Computed values

r²SCANh run on BaCa7Ti16O40 (Fmm2) finished: net magnetic moment μ = 0.0 μ_B/atom
r2SCAN meta-GGA run on (100)-oriented IrZn16Sn15As24N8 surface (No. 1) finished: surface energy per unit area = 0.7 J m-2
r2SCAN meta-GGA run on LaMg2Ni (Cmcm) finished: E_form = -0.2 eV atom⁻¹
HSE06+D3 run on Pt4Te3Br4 (No. 2) finished: theoretical direct gap Eg^dir = 1.33 eV, theoretical band gap in the presence of spin-orbit coupling = 1.13 eV, density = 8.70 g/cm^3, energy above the convex hull of competing phases = 50 meV per atom